Computed values

We ran r²SCAN on ordered Cs₀.₅Rb₀.₅HCl₂ (I422, No. 97) (remark: doubtful) and found that its hole effective mass (harmonic mean over directions) is 1.556 m_0.

We ran GGA-PBEsol on Ca2NBr (R3m) and found that its total (electronic + ionic) dielectric constant is 13.

When SnHfTa2S8 (P2/m) is calculated with HSE06+D3(BJ), the enthalpy of formation is -1.2 eV/atom.

When La₃In₂Ga (P-3m1, No. 164) (+1.5% [11-20] uniaxial strain, lateral dimensions fixed) is calculated with GGA-PBEsol, the lowest optical phonon frequency at Γ (imaginary shown as negative) is 59.11 cm^-1.